Simulation summary

r2SCAN+rVV10 with PBEsol's Born charges and ε∞ predicts that perovskite SrTiO$_{3}$ with 4 Sr replaced by Ba in a supercell of 8 formula units (one quasi-random cell, (001) film at -1% biaxial strain, space group P42mc, pseudocubic axes a ≤ b, single domain at 0 K and fixed strain) (remark: this method missed its lab check; for one orientation of the dopants; the cell is polar, so this may be a frozen ferroelectric's response; r2SCAN+rVV10 missed a lab check of how strain shifts anatase's soft mode; omits the quantum motion that keeps real SrTiO3 non-polar) has a field-induced polarization perpendicular to the film at 1 MV/cm, for the softer field polarity of 3.61 μC cm⁻² and an out-of-plane W$_{st}$ at 1 MV/cm (softer field polarity) of 1.78 J/cm³.
hybrid DFT (HSE06) gives V_O near the nitrided SiO$_{2}$/polar-face 4H-SiC interface (3.9 Å into the amorphous SiO2 from interface 1, the Si face, (0001), of 4H-SiC against nitrided SiO2, at a site bonded to 2 Si) (remark: one site in one model) a total spin moment in charge state 0 of 0.00 Bohr magnetons and a smallest Si-Si interatomic distance across the vacant site (charge state 0) of 2.58 Å.
transition-state theory on rev-vdW-DF2 with r2SCAN+rVV10's prefactor predicts that an isolated Rh adatom on clean β-Si$_{3}$N$_{4}$(0001) (remark: the same calculation in r2SCAN+rVV10 missed its lab check on barriers; the surface is metastable, as it has a lower form) has a Γ$_{hop}$ per path in the easiest direction at 25 °C of 1.2e-24 s⁻¹, a Γ$_{hop}$ per path in the easiest direction at 100 °C of 2.9e-17 s⁻¹, a Γ$_{hop}$ per path in the easiest direction at 250 °C of 7.4e-09 s⁻¹ and a Γ$_{hop}$ per path in the easiest direction at 400 °C of 0.00034 s⁻¹.
scalar-relativistic LDA gives a two-atom system of uncharged Y and Sn in free space (lowest electronic state found, relative to the separate atoms) (remark: not checked against measurements) a pair potential V(r) at r = 0.7 Å of 970.6 eV, a pair potential V(r) at r = 0.8 Å of 580.4 eV, a pair potential V(r) at r = 0.9 Å of 357.6 eV, a pair potential V(r) at r = 1 Å of 229.6 eV, a pair potential V(r) at r = 1.1 Å of 152.1 eV and a pair potential V(r) at r = 1.2 Å of 102.5 eV.